At the r2SCAN+rVV10 with HSE06 band edges level, Sn incorporated on the In sublattice in GaInS<sub>3</sub> (Cmc2<sub>1</sub>, #36) (in the growth regime where the defect forms most readily) shows a formation energy (charge +1, Fermi level at VBM) of -1.25 eV, a formation energy (charge 0, Fermi level at VBM) of 0.69 eV and a formation energy (charge -1, Fermi level at VBM) of 2.85 eV.
According to r2SCAN+rVV10 with HSE06 band edges, Bi vacancy in LaBi3Te6 (P21/m) (site 2e at 0.6 0.25 0.15, in the growth that favours it most) has a formation energy (charge +1, Fermi level at VBM) of 1.40 eV, a formation energy (charge -1, Fermi level at VBM) of 1.74 eV, a formation energy (charge -2, Fermi level at VBM) of 2.40 eV and a formation energy (charge -3, Fermi level at VBM) of 2.56 eV.